DFT results

According to mBEEF, a neutral vacancy on the Al sublattice (site 4 of 4) in Al$_{5}$GaSc$_{2}$N$_{8}$ (Cm) (64-atom cell, from the pure elements) (remark: doubtful: it includes the strain energy of another functional's geometry) has a formation energy of 8.69 eV.
According to DFT-PBEsol, the (10-10) surface of LiC6 (P6/mmm) (11.2 Å film) has a density of states within about 0.2 eV of the Fermi level of 0.283 states/eV per atom.
According to DFT (r2SCAN), a neutral Co-on-Ir antisite defect in Co$_{2}$IrTi (P4/mmm) (32-atom cell) has a mean outward shift of the defect site's first shell of neighbours of -0.034 Å and a largest shift of a host atom of 0.056 Å.
According to DFT-PBEsol, a (0001) film of Rh2Pd3 (about 11 Å thick ({111} on the underlying cubic axes)) has a density of states within about 0.2 eV of the Fermi level of 2.307 states/eV per atom.